ωB97M-V//ωB97X-D3(BJ) run on reaction AlCl2(SH)⁺(g) → AlCl(SH)(g) + Cl⁺(g) (remark: not checked against measurements) finished: dissociation energy D_0 = 7.94 eV
r2SCAN+rVV10 run on clean TiN (100) facet, bis(ethylcyclopentadienyl)ruthenium adsorbed on a full inhibitor layer of isopropanol (bound by iPrOH → C3H7O* + ½ H2; 5.0 per nm²), 1.78 nm² periodic slab model (remark: its electronic state is in doubt) finished: shortest H···H distance between the molecule and an inhibitor = 2.26 Å, precursor Ru height above the top non-hydrogen atom of the undisturbed layer = 4.0 Å, net molecular charge in the adsorbed state (Bader partitioning) = 0.00 e
LAK on r2SCAN geometries run on amorphous 1:3:2 indium-gallium-zinc oxide, Ga atom (bonded to 4 O; 2.73 Å from the defect) at interstitial H (charge -1; as a hydroxyl; nearest metals Zn at 2.6 Å, Ga at 2.6 Å, Ga at 2.7 Å, In at 3.3 Å and In at 3.3 Å) (remark: such values missed their lab check; a learned potential made the glass; metals trap two of the electrons, and in HSE06 such forms are almost never as stable as charge +1; the sign means little, as η is near 1) finished: C_Q(⁷¹Ga) = 18.5 MHz
LAK + Landauer transport run on the bcc Mo(110) / bcc W(110) junction, the lowest in energy of 3 small samples, listed from the bottom up, strained by up to 0.3%, close-packed rows parallel, with about 50% of the atoms exchanged at random between the two interfacial planes (remark: the same calculation in r2SCAN missed its lab check on sharp joins of pure metals; the mixing is imposed, and needn't be stable) finished: resistance-area product = 0.383 fΩ m², 1 − T̄ for electrons incident from the lower Mo (T̄ = mean transmission probability) = 41.6 %, ⟨R⟩ for electrons impinging from the top W lead = 8.04 %, areal Landauer conductance = 0.6471 ×10¹⁵ S/m²
HISS run on Zn vacancy containing extra H near the interface of amorphous HfO2 on amorphous InGaZn4O7, 2.2 Å into the a-InGaZn4O7 from interface 1 (remark: one site in one model; a metastable level in HSE06; the passivant doesn't stay bonded at the defect; the defect moves or rebonds away from this site; includes a wider rearrangement of the stack; the same calculation in HSE06 missed its lab check) finished: ε(+2/+1) − E_VBM, a-InGaZn4O7 = 1.95 eV
r2SCAN meta-GGA run on MnP-type PtSi(010) with one adsorbed N atom per cell, 134 Å² surface cell finished: d(Pt–N), mean over bonds between added atoms and substrate = 2.41 Å, d(Si–N), mean over bonds between added atoms and substrate = 1.73 Å
rev-vdW-DF2 run on MoOF2_ads on molybdenum (110) (remark: this method missed its lab check on binding energies; some starts fell apart, so it may be short-lived) finished: harmonic Gibbs free energy of adsorption at 10 Pa and 200 °C = -3.01 eV, harmonic Gibbs free energy of adsorption at 10 Pa and 300 °C = -2.73 eV, harmonic Gibbs free energy of adsorption at 10 Pa and 400 °C = -2.44 eV
RPBE//r2SCAN+rVV10 run on 2×1-reconstructed Si(001) with a single atomic layer of Ge at the surface, otherwise H-saturated, reaction SiH2* → Si* + H2(g) (elimination from an adsorbed fragment; the group's H leaves with one of its own H atoms) bridging the two atoms of one dimer (Ge and Ge), 2.36 nm² simulation cell (remark: not checked against measurements; a higher saddle may lie on the way) finished: Ea = 1.69 eV, Eb,rev referenced to the adsorbed products = 0.48 eV